PBEsol gives Hf$_4$SnC$_2$As in P$\bar{6}$m2, #187 a calculated band gap of 0.00 eV.
LDA predicts that ordered Mg$_{0.5}$Hg$_{0.5}$F$_2$ in P4/mmm, #123 has a calculated band gap of 1.94 eV.